Simulation summary

formula	space group	method	remark	formation enthalpy [eV atom⁻¹]
tetragonal Ti4WZn3	P4/mmm	PET-OMat-S (machine-learned potential)	-	-0.17
AgZn2AlSO3	Cm	r²SCAN+D4	-	-1.60
rhombohedral nickel cyanamide (NiCN2)	R-3m	r2SCAN	-	0.02
monoclinic MgCdZn2Se2S2	C2	PBEsol	-	-0.84
hexagonal HfTiB4	P6/mmm	PBEsol	-	-1.10
cubic V2CrFe	Fm-3m	LDA	-	-0.23
half-Heusler ScAuPb	-	PET-MAD-S 1.6 (machine-learned potential)	-	-0.64
tetragonal ZrTi5Sn2	I4/mmm	PBEsol	-	-0.32
orthorhombic TiVMo2N2	Imm2	vdW-DF3-opt2	-	-0.86
trigonal HfTi3Si2C6	P3m1	r²SCAN-L	-	-0.24
hexagonal Hf2ZnN	P6_3/mmc	SG4	-	-1.04
orthorhombic Nb3VSn2	Amm2	optB88-vdW	doubtful: it includes the strain energy of another functional's geometry	-0.03
hexagonal LuIr2Al3	P6/mmm	HSE06	doubtful: it includes the strain energy of another functional's geometry	-0.95
tetragonal Au3PtGa4	P4/mmm	optB88-vdW	doubtful: it includes the strain energy of another functional's geometry	-0.11
orthorhombic Pb3Sn2Se5	Immm	PET-MAD-S 1.6 (machine-learned potential)	-	-0.58
orthorhombic TaW2MoP4	Pmm2	vdW-DF2	-	-0.34